- HfCo6As4 (space group P-6m2, #187), bismuth atom occupying an arsenic lattice site (9-fold site), 1 in every 12 substituted: PBEsol density of states within about 0.4 eV of the Fermi energy 0.750 states/eV per atom, spin polarization ratio near the Fermi energy -2.86 %, net spin magnetisation per cell 1.654 Bohr magnetons, maximum site-projected spin moment 0.279 Bohr magnetons
- Ba2CoN2(001) surface (space group I4/mmm, #139), 12.7 Å slab: HSE06 magnetic moment per atom 0.2 μB per atom
- AlSb(010) surface (space group Cm, #8), 9.6 Å slab: WC vacuum work function 4.2 eV [experimental value: AlSb (zincblende, F-43m): work function = 4.86 eV]
- TiSnS4 (space group P3m1, #156), neutral titanium vacancy (site 2 of 2), periodic cell with 36 atoms: r2SCAN+D3(BJ) calculated largest energy gap near the Fermi level 0.685 eV, calculated energy separation between the highest filled and lowest empty states 0.685 eV
- AlHfNbO6 (space group P42nm, #102): r²SCAN electron band mass 1.31 m0
- Ru2Co3Al5 (space group P4/mmm, #123): HSE06 calculated bandgap energy 0.0 eV
- Mg2AuAg(110) surface (space group Fm-3m, #225), 13.9 Å slab: HSE06 vacuum work function 4.1 eV
- La3As2S (space group Immm), (010) surface, 9.0 Å film: HSE06 (remark: doubtful: it includes the strain energy of another functional's geometry) E_surf 0.6 J m-2
- Ga2BAs3 (space group I-4m2), (100) surface, 5.6 Å film: r2SCAN+D3(BJ) (remark: doubtful) vacuum work function 5.0 eV
- LaPd4Se2 (space group P42/mnm), K substituting for La, 1 in 4: SCAN+rVV10 density of states within about 0.4 eV of the Fermi energy 0.511 states/eV per atom
- SrLa2(10-11) surface (space group P-3m1, #164), 12.4 Å slab: HSE06 calculated bandgap energy 0.0 eV
- Sn2Si6C5Ge3 (space group Pm), neutral Ge-on-Sn antisite (next to 3 C and 1 Ge), 32-atom cell: mBEEF density of states within about 0.4 eV of the Fermi energy 0.149 states/eV per atom
- Hf2Ni9Sn (space group P4/mmm, #123), neutral nickel vacancy (site 3 of 4), pure-element reservoirs, 48-atom supercell: r2SCAN+rVV10 E_f 1.9 eV
- CaRhZn (space group Pnma), (110) surface, 11.1 Å film: PBEsol vacuum work function 3.3 eV
- L12 PdCu3 (space group Pm-3m, #221), molybdenum atom occupying a palladium lattice site, 12.5% Mo doping: r²SCAN length of lattice vector a 3.676 angstrom, mean dopant-site bond length (CN = 12) 2.595 angstrom, atomic volume change ΔΩ/Ω0 0.368 %
- GdPd2Ga2Si (space group Cmmm, #65): HSE06 bulk modulus 128 GPa